Computed values

- InAu2Ag2La [Imm2]: HSE (remark: doubtful: the cell and its end members may not have kept one structure) energy of mixing from LaAg4In and LaAu4In in the F-43m structure -27.75 meV/atom
- LaAg3AuIn [R3m]: r²SCAN (remark: doubtful: the cell and its end members may not have kept one structure) energy of mixing from LaAg4In and LaAu4In in the F-43m structure -24.52 meV/atom